We ran PBEsol on Al2MgSiZn (I4mm, #107) (+3% [110] uniaxial strain) and found that its calculated band gap is 0.00 eV.
When Ba2CaO6Tc (I4/m, #87) is calculated with WC, the density of states within about 0.2 eV of the Fermi level is 0.505 states/eV per atom.